First-principles data

LaHf₂Zn₉ (R-3m), neutral Hf vacancy, relative to the pure elements, supercell of 36 atoms by PET-OMat-S (machine-learned potential) => defect formation energy 1.98 eV
Sn₇ZnO₈ (Amm2), neutral Sn vacancy (site 1 of 5), relative to the pure elements, supercell of 32 atoms by PET-OMat-S+D3(BJ) (machine-learned potential) => defect formation energy 2.80 eV
Bi2Sb4SeTe8 (P3m1), neutral Bi-on-Te antisite (site 3 of 8), 45-atom cell, from the pure elements by r²SCAN+D3(BJ) => defect formation energy 1.25 eV
stishovite (silicon(IV) oxide), neutral Si vacancy, O-rich environment, 24 atoms per supercell by r²SCAN+D3(BJ) (remark: doubtful: it includes the strain energy of another functional's geometry) => defect formation energy 6.30 eV